crystal & case & theory & remark & potential energy (relative to the slab at rest and the projectile far away) [eV] \\
\hline
reconstructed a-SiO$_{2}$ surface with F & one impact of a neutral 25 eV Ar atom, incident along the normal, aimed at a point 0.1 Å from the highest atom, which is F, on a line that passes 0.10 Å from F 0.8 Å above the top and 1.02 Å from Si 0.4 Å below the top, slab at 0 K, at the moment of the greatest force on the projectile & RPBE on r2SCAN geometries & not checked against measurements; one trajectory, not a mean; a learned potential made the glass & 10.43 \\
rearranged form of amorphous Si3N4 with NH2 and NH & one impact of a neutral 5 eV H atom, incident along the normal, aimed at a point 0.1 Å from the highest Si atom, on a line that passes 0.60 Å from H 0.7 Å above the top and 0.66 Å from N at the top, slab at 0 K, at the moment of the greatest force on the projectile & r2SCAN meta-GGA & not checked against measurements; one trajectory, not a mean; a learned potential made the glass & 2.15 \\
hydroxylated m-HfO$_{2}$($\bar{1}$11) (terminal OH 2.3 nm⁻², bridging OH 2.3 nm⁻²) with 4.6 nm⁻² of OH then replaced by F & one impact of a neutral 25 eV Ar atom, normal incidence, aim point 0.1 Å from the highest-lying Hf, line–atom distances 1.88 Å (F, 0.6 Å above top) and 0.10 Å (Hf, 0.4 Å below top), 0 K slab, at the peak of the force on the projectile & r2SCAN+rVV10 on r2SCAN geometries & not checked against measurements; one trajectory, not a mean & 20.53 \\
bare Cu(100) & one impact of a neutral 50 eV Ar atom, incident along the normal, on a line that passes 0.95 Å from Cu at the top and 1.75 Å from Cu at the top, slab at 0 K, at the moment of the greatest force on the projectile & r2SCAN+rVV10 on r2SCAN geometries & not checked against measurements; one trajectory, not a mean & 19.58 \\
clean (100) surface of silicon with buckled dimers in a p(2×2) arrangement & one impact of a neutral 25 eV Ne atom, impacting along the normal, in-plane distances 1.79 Å from the uppermost Si and 0.84 Å from an Si 1.4 Å below the top, at 0 K, when the force on the projectile peaks & r2SCAN meta-GGA & not checked against measurements; one trajectory, not a mean & 8.48 \\
adsorbate-free amorphous Al$_{2}$O$_{3}$ & one impact of a neutral 25 eV Ar atom, incidence along the surface normal, lateral distance 0.83 Å to the O atom 1.5 Å below the top and 1.21 Å to the Al atom 1.9 Å below the top, slab temperature 0 K, at peak projectile force & r2SCAN+rVV10 on r2SCAN geometries & not checked against measurements; one trajectory, not a mean; a learned potential made the glass & 8.48 \\
bare MgO(100) surface & one impact of a neutral 25 eV H atom, incident along the normal, aimed at a point 0.1 Å from the highest Mg atom, on a line that passes 0.10 Å from Mg at the top and 0.09 Å from O 2.1 Å below the top, slab at 0 K, at the moment of the greatest force on the projectile & r2SCAN+rVV10 on r2SCAN geometries & not checked against measurements; the pseudopotentials make the closest collision's repulsion too high; one trajectory, not a mean & 23.57 \\
Si0.5Ge0.5(100)-(2×1), with one Cl on each dimer atom & one impact of a neutral 50 eV Ar atom, incident along the normal, aimed at a point 0.1 Å from the highest Si atom, on a line that passes 0.64 Å from Cl 1.9 Å above the top and 0.10 Å from Si at the top, slab at 0 K, at the moment of the greatest force on the projectile & r2SCAN meta-GGA & not checked against measurements; one trajectory, not a mean & 20.65 \\
bare Ru(0001) surface & one impact of a neutral 5 eV H atom, impacting along the normal, in-plane distances 0.77 Å from the uppermost Ru and 1.30 Å from an Ru 2.0 Å below the top, at 0 K, when the force on the projectile peaks & PBEsol on r2SCAN geometries & not checked against measurements; one trajectory, not a mean; leaves out the loss to the electrons, which may be larger & 2.00 \\
clean (100) surface of germanium with buckled dimers in a p(2×2) arrangement & one impact of a neutral 50 eV Ar atom, perpendicular incidence, nominal impact point 0.1 Å from the topmost Ge, incidence axis 0.10 Å from Ge in the top layer and 1.87 Å from Ge 1.6 Å below that layer, T$_{s}$ = 0 K, evaluated at the projectile's force maximum & r2SCAN+rVV10 on r2SCAN geometries & not checked against measurements; one trajectory, not a mean & 31.13 \\
adsorbate-free amorphous InGaZnO$_{4}$ & one impact of a neutral 15 eV Ar atom, along the surface normal, aiming point 0.1 Å from the uppermost In atom, trajectory missing O at the top by 1.69 Å and In 1.2 Å below the top by 0.10 Å, 0 K slab, at the instant of maximum force on the projectile & PBEsol on r2SCAN geometries & not checked against measurements; one trajectory, not a mean; a learned potential made the glass & 10.21 \\
bare Mo(110) surface & one impact of a neutral 50 eV Ar atom, perpendicular incidence, nominal impact point 0.1 Å from the topmost Mo, incidence axis 0.10 Å from Mo in the top layer and 1.47 Å from Mo 2.1 Å below that layer, T$_{s}$ = 0 K, evaluated at the projectile's force maximum & r2SCAN+rVV10 on r2SCAN geometries & not checked against measurements; one trajectory, not a mean & 36.01 \\
bare W(100) surface & one impact of a neutral 25 eV He atom, 0 K slab, normal-incidence trajectory whose line lies 1.86 Å and 1.99 Å from two W atoms at the top, taken at the projectile's force maximum & PBEsol on r2SCAN geometries & not checked against measurements; one trajectory, not a mean & 21.83 \\
self-standing graphene sheet & one impact of a neutral 25 eV F atom, incident along the normal, aimed at a point 0.1 Å from the highest C atom, on a line that passes 0.10 Å from C at the top and 1.36 Å from C at the top, slab at 0 K, at the moment of the greatest force on the projectile & r2SCAN+rVV10 on r2SCAN geometries & not checked against measurements; one trajectory, not a mean & 14.11 \\